First-principles data

Compound & Symmetry & System & Functional & Remark & HSE06 ΔE$_{ads}$(H) [eV] & ΔΔE_ads(H − N) from HSE06 hybrid DFT [eV] \\
\hline
1T-zirconium(IV) sulfide & P-3m1 & (0001) slab, slab: large & the study of adsorption in HSE06 (starting from r2SCAN's structures) & at this coverage & 0.94 & -0.89 \\